| Formula | Symmetry | Case | Functional | Remark | Result | lab value |
|---|---|---|---|---|---|---|
| BaCu6Si2 (010) | No. 63 | - | r²SCAN | - | work function φ 3.06 eV | - |
| cubic CdO2 | - | - | HSEsol | - | formation energy from the elements -0.57 eV atom⁻¹ | - |
| BiCsCuLi | No. 164 | - | r2SCAN+rVV10 | the magnetic order is undecided | net spin moment 0.06 μB/atom | - |
| ScMnCo | Cmcm | - | r²SCAN | - | net spin moment 1.26 μB/atom | - |
| 2H-LiS2Ta | No. 194 | hydrogen in an interstitial position | the study of a defect (r2SCAN+rVV10, against HSE06's band edges) | - | mid-gap defect formation energy in the most favourable chemical-potential limit 1.58 eV; defect formation energy of interstitial hydrogen in the +1 charge state for E_F at the top of the valence band 0.94 eV | - |
| N2NiO6 | No. 148 | - | r2SCAN+U+rVV10 | - | formation energy from the elements -0.59 eV atom⁻¹ | N2NiO6 (phase not stated): formation enthalpy = -428 kJ/mol |
| BeGa2Se4 | I-42m | (103) surface | the study of adsorption in HSE06+D4 (starting from r2SCAN+rVV10's structures) | - | ΔE_ads(CO) at the HSE06-D4 level -0.76 eV | - |
| 2H-MoTe2 | No. 194 | temperature: 300, doping: 20 | a constant relaxation time in r2SCAN with spin-orbit coupling | - | S (n-type, 10²⁰ cm⁻³, 300 K, constant τ) -204 μV K⁻¹; CRTA Seebeck coefficient α at a p-type carrier density of 10²⁰ cm⁻³ and 300 K 210 μV K⁻¹ | - |
| Sb2SiZr6 | No. 189 | - | r²SCAN | - | B_0 122 GPa | - |
| C2Se2WY2 | No. 139 | - | r²SCAN | - | formation energy from the elements -0.90 eV atom⁻¹ | - |
| Hg6Si2O7 | C2/m | (021) surface | r²SCAN | - | specific surface energy 0.28 J/m² | - |
| Sc2Al2C3 | R-3m | - | r²SCAN | - | calculated density 3.55 g cm⁻³; energy relative to competing phases -45 meV/atom; cohesive energy E_c 6.04 eV atom⁻¹ | - |
| HfTi14Sn4TcO40 | P-1 | - | r²SCAN | - | formation energy from the elements -2.94 eV atom⁻¹ | - |
| LuN4Zr3 (100) | No. 221 | - | DFT-LDA | - | specific surface energy 1.69 J/m² | - |
| SrHfAsN | P4/nmm | - | r²SCAN | - | net spin moment 0.00 μB/atom | - |
| (COS)(CO2)5 | P21 | - | r2SCAN+rVV10 | - | shear modulus 4 GPa; Young's modulus 11 GPa | - |